[optB88-vdW//rev-vdW-DF2] O₃* dissociation to O₂* + O* at the (211) surface of iridium (remark: the same calculation in rev-vdW-DF2 missed its lab check; it probably has a faster way to split; no saddle, as the path falls straight to the products): energy of the highest point on the proposed path relative to the gas-phase reactant = -3.63 eV
[ωB97M-V//r2SCAN+rVV10] Hf(NEtMe)4 adsorbed on α-quartz SiO2(0001) with 9.7 geminal silanols per nm², adsorbed without dissociation, 0.70/nm² (remark: the same calculation in r2SCAN+rVV10 missed its lab check; at best metastable, as a reacted form is lower in r2SCAN+rVV10): Ead (negative values indicate attraction to the surface) = -0.91 eV
[DFT-r2SCAN] Ti atom dissolved interstitially in amorphous W₃₆Si₁₄N₅₀, optimized from starting points in the largest free-volume pockets, avg. over sites (remark: a learned potential made the glass): Bader charge of Ti at its equilibrium site = 1.78 e, Bader atomic volume of Ti in the relaxed resting position = 9.6 Å³, magnetic moment of Ti at rest = 0.0 μ_B, first-neighbour distance of the Ti atom at its local energy minimum = 1.98 Å
[r2SCAN+rVV10] dimer-reconstructed Si(100)-(2×1) surface with each dimer atom capped by one H, etch step F2(g) → 2 F (together on a further Si), with the surface's Si-Si and Si-H parted (the first reaction of F2 near the Si-Si dimer bond of (*Si)2(*SiH)SiF), periodic surface cell, 1.18 nm² in area (remark: not checked against measurements; other bonds change too): reaction energy referenced to the separated reactants = -7.51 eV
[rev-vdW-DF2] InCl₃ on the bare TiN(100) surface, adsorbed without dissociation, 0.86/nm² (remark: partly dissociated, with a bond stretched by over 18%): shortest adsorbate–surface Cl–Ti distance = 2.45 Å
[rev-vdW-DF2 with spin-orbit coupling] stack of α-In2Se3 (fourfold side down), α-In2Se3 (fourfold side up) and α-In2Se3 (fourfold side down) (bottom to top) in AbBcA CaBbC AbBcA stacking, stacking order: bottom → top, anions: uppercase (remark: not checked against measurements): fraction of the CBM probability density in layer 2 from the bottom = 42 %, fraction of the CBM probability density in layer 3 from the bottom = 40 %
[harmonic transition-state theory on r2SCAN+rVV10//rev-vdW-DF2] the reaction CH2C* → CH2* + C* on Si-terminated C54-TiSi2(111) (remark: the same calculation in rev-vdW-DF2 missed its lab check on barriers; the surface itself rearranges): log10(k_rev/s⁻¹) at 300 °C, per site at unit coverages = 2.3
[ωB97M-V//ωB97X-D3(BJ)] the gas-phase dissociative electron attachment e⁻ + TaCl(NH2) → Ta(NH2)⁻ + Cl (remark: not checked against measurements; a ground state's spin is unsure; spin-contaminated): minimum energy thermochemically required for the reaction at 0 K = 4.86 eV
[r2SCAN+rVV10] amorphous Si3N4 with 4.3 NH2 and 4.3 NH per nm², reaction [C5H7O2]* + MoO2Br2 → Br* + [C5H7O2]MoO2Br at a full inhibitor layer of acetylacetone (enol) (bound by Hacac + NH2* → C5H7O2* + NH3; 3.4 per nm²), less one molecule per cell,, 1.16 nm² cell (remark: not checked against measurements; its edge-sharing tetrahedra may be unusually reactive; one patch of a glass that a learned potential made; the slab has a lower form): ΔETS (vs. separated reactants) = 1.75 eV, activation barrier from the adsorbed state = 2.77 eV, reaction energy to the adsorbed products, relative to the separated reactants = 0.24 eV, net reaction energy with reactants and products at infinite separation = 0.18 eV
[r2SCAN-D4//ωB97X-D3(BJ)] gas-phase dissociative ionization e⁻ + HfF(NMe2)3 → Hf(NMe2)3 + F⁺ + 2 e⁻ (remark: not checked against measurements): minimum energy thermochemically required for the reaction at 0 K = 24.57 eV
[ωB97M(2) with measured sublimation enthalpies and rev-vdW-DF2's formation energy of the solid] the reaction Ni(CH2CHCH2)2(g) + 3 Al(CH3)3(g) → NiAl3(s) + 15/2 C2H2(g) + 11 H2(g) (remark: the same calculation in ωB97M-V missed its lab check): 298 K reaction enthalpy = 17.93 eV
[DFT-r2SCAN] indium zinc oxide (amorphous, 1 In per 3 Zn), O atom (bonded to 1 In and 4 Zn; 2.92 Å from the defect) at an O vacancy holding one H (charge +1; as H on metal; the missing O was bonded to 2 In and 2 Zn; nearest metals Zn at 1.8 Å, In at 2.2 Å, In at 2.4 Å, Zn at 2.6 Å and Zn at 3.0 Å) (remark: not checked against measurements; a learned potential made the glass; without the cell's charged background, about 0.2 eV higher per unit of positive charge; with the core hole its sign may differ): O 1s BE shift (initial state only) vs. mean O BE of the defect-free film = 0.02 eV, O 1s binding energy shift without final-state effects, relative to the same atom in the absence of the defect = -0.07 eV